formula; symmetry; method; remark; result
AgMgGaSe3; Cm, No. 8; r²SCAN+rVV10 and r²SCAN; signs depend on the cell's orientation; "piezoelectric stress coefficient (e11) -0.17 C/m²; piezoelectric stress coefficient (e12) 0.00 C/m²; piezoelectric stress coefficient (e13) 0.13 C/m²; piezoelectric stress coefficient (e15) 0.14 C/m²; piezoelectric stress coefficient (e24) -0.12 C/m²; piezoelectric stress coefficient (e26) -0.02 C/m²"
boron carbide; Cm, No. 8; DFT-r2SCAN; signs depend on the cell's orientation; "piezoelectric stress coefficient (e11) 0.06 C/m²; piezoelectric stress coefficient (e12) -0.06 C/m²; piezoelectric stress coefficient (e13) -0.01 C/m²; piezoelectric stress coefficient (e15) 0.06 C/m²; piezoelectric stress coefficient (e24) 0.23 C/m²; piezoelectric stress coefficient (e26) -0.20 C/m²"
Sr2LaCu2GaO7; Ima2, No. 46; r²SCAN and HSE06; signs depend on the cell's orientation; "piezoelectric stress coefficient (e15) 0.20 C/m²; piezoelectric stress coefficient (e24) 0.04 C/m²; piezoelectric stress coefficient (e31) 0.37 C/m²; piezoelectric stress coefficient (e32) 0.00 C/m²; piezoelectric stress coefficient (e33) -0.67 C/m²"
CuAu-I ordered InGaAs2; P-4m2, No. 115; r²SCAN+rVV10 and r²SCAN; signs depend on the cell's orientation; "piezoelectric stress coefficient (e15) 0.14 C/m²; piezoelectric stress coefficient (e31) 0.18 C/m²"
LaTiTaO6; Pna21, No. 33; DFT-r2SCAN; signs depend on the cell's orientation; "piezoelectric stress coefficient (e15) 0.19 C/m²; piezoelectric stress coefficient (e24) -0.06 C/m²; piezoelectric stress coefficient (e31) 0.18 C/m²; piezoelectric stress coefficient (e32) 0.06 C/m²; piezoelectric stress coefficient (e33) 3.42 C/m²"
C10H10LiNO3; C2, No. 5; r²SCAN+rVV10 and r²SCAN; signs depend on the cell's orientation; "piezoelectric stress coefficient (e34) 0.05 C/m²; piezoelectric stress coefficient (e36) 0.03 C/m²"
Se2S; C2, No. 5; r²SCAN+rVV10 and r²SCAN; signs depend on the cell's orientation; "piezoelectric stress coefficient (e14) -0.09 C/m²; piezoelectric stress coefficient (e16) -0.48 C/m²; piezoelectric stress coefficient (e21) -0.48 C/m²; piezoelectric stress coefficient (e22) 0.04 C/m²; piezoelectric stress coefficient (e23) -0.09 C/m²; piezoelectric stress coefficient (e25) -0.02 C/m²"
LaZrF7; P21, No. 4; DFT-r2SCAN; signs depend on the cell's orientation; "piezoelectric stress coefficient (e14) 0.03 C/m²; piezoelectric stress coefficient (e16) -0.17 C/m²; piezoelectric stress coefficient (e21) -0.12 C/m²; piezoelectric stress coefficient (e22) -0.22 C/m²; piezoelectric stress coefficient (e23) -0.08 C/m²; piezoelectric stress coefficient (e25) 0.01 C/m²"
Ca5Co2Sc2O12; C2; r²SCAN+U and HSE06; signs depend on the cell's orientation; "piezoelectric stress coefficient (e34) 0.11 C/m²; piezoelectric stress coefficient (e36) -0.05 C/m²"
SrAg2SiSe2S2; C2, No. 5; DFT-r2SCAN; signs depend on the cell's orientation; "piezoelectric stress coefficient (e14) 0.10 C/m²; piezoelectric stress coefficient (e16) -0.06 C/m²; piezoelectric stress coefficient (e21) 0.03 C/m²; piezoelectric stress coefficient (e22) -0.22 C/m²; piezoelectric stress coefficient (e23) -0.38 C/m²; piezoelectric stress coefficient (e25) 0.27 C/m²"
I-Cu2WS4; I-42m; r²SCAN+rVV10 and r²SCAN; signs depend on the cell's orientation; "piezoelectric stress coefficient (e14) -0.04 C/m²; piezoelectric stress coefficient (e36) 0.03 C/m²"
BeSeO3·H2O; P212121; DFT-r2SCAN; signs depend on the cell's orientation; "piezoelectric stress coefficient (e14) 0.16 C/m²; piezoelectric stress coefficient (e25) 0.08 C/m²; piezoelectric stress coefficient (e36) -0.04 C/m²"
Na4FeO3; Cc, No. 9; r²SCAN+U and HSE06; signs depend on the cell's orientation; "piezoelectric stress coefficient (e11) -0.55 C/m²; piezoelectric stress coefficient (e12) 0.23 C/m²; piezoelectric stress coefficient (e13) -0.25 C/m²; piezoelectric stress coefficient (e15) -0.15 C/m²; piezoelectric stress coefficient (e24) -0.05 C/m²; piezoelectric stress coefficient (e26) -0.01 C/m²"
Mn2GaCrO6; P1, No. 1; r²SCAN+U and HSE06; signs depend on the cell's orientation; "piezoelectric stress coefficient (e31) -0.67 C/m²; piezoelectric stress coefficient (e32) -0.27 C/m²; piezoelectric stress coefficient (e33) -0.46 C/m²; piezoelectric stress coefficient (e34) 0.34 C/m²; piezoelectric stress coefficient (e35) -0.15 C/m²; piezoelectric stress coefficient (e36) 0.14 C/m²"
Zr3Pd4Sb4; I-42m; DFT-r2SCAN; signs depend on the cell's orientation; "piezoelectric stress coefficient (e14) 0.07 C/m²; piezoelectric stress coefficient (e36) 0.09 C/m²"
NiTaO4; I41md, No. 109; r²SCAN+U and HSE06; signs depend on the cell's orientation; "piezoelectric stress coefficient (e15) 0.31 C/m²; piezoelectric stress coefficient (e31) 0.72 C/m²; piezoelectric stress coefficient (e33) 1.63 C/m²"